monoclinic wolframite-type CuWO4 (P2/c), (001) surface, 10.0 Å film by DFT-HSE06 (remark: not the ground state) → calculated E_gap 3.0 eV; vs measured: CuWO4 (phase not stated): band gap 2.3 eV (approximate, n-type)
Ta2NbMo8(0 0 1) (#12), 13.7 Å slab by DFT-HSE06 → calculated E_gap 0.0 eV
BaMgO2(0 0 1) (#62), 12.0 Å slab by DFT-HSE06 → calculated E_gap 4.2 eV
SrPtZn(10-10) (#189), 18.8 Å slab by DFT-HSE06 → calculated E_gap 0.0 eV